DFT results

| formula | case | method | remark | core-level N 1s binding-energy shift (relative to N bonded to H, C and Si in gaseous SiH2(NHtBu)2, after adding the adsorbate-free surface's work function) [eV] |
|---|---|---|---|---|
| pristine TiN(100) | N atom (in C4H10N; bonded to H and C, and to Ti of the surface) of the adsorbed product of the step SiH2(NHtBu)2 → SiH2(NHtBu)* + NHtBu*, adsorption density 0.86 nm⁻² | PBEsol ΔSCF on r2SCAN+rVV10 geometries | not checked against measurements; the program warned about the relaxation's electronic state; the product may have lower forms; the hole is probably overscreened in this small cell | -3.04 |